First-principles data

When the removal of one surface atom as GeH(g) on HF-covered buckled-dimer Si₀.₅Ge₀.₅(100)-p(2×2) (6.5 HF per nm², starting from the bare surface) (surface unit cell of 1.23 nm²) is calculated with r²SCAN+rVV10 (remark: not checked against measurements; a rebuilt layer, which a real surface needn't reach; an upper bound; one random arrangement of the alloy), the lowest removal energy found among the sites, with any ligands supplied by the surface is 4.94 eV.

We ran RPBE//r²SCAN+rVV10 on the removal of one surface atom as SnF4(g) on F-substituted rutile SnO₂(110) (initially bare, 4.7 O/nm² replaced, 2 F per O) (surface unit cell of 1.29 nm²) (remark: not checked against measurements; an upper bound; sensitive to the slab's thickness) and found that its lowest removal energy found among the sites, with any ligands supplied by the surface is 3.71 eV.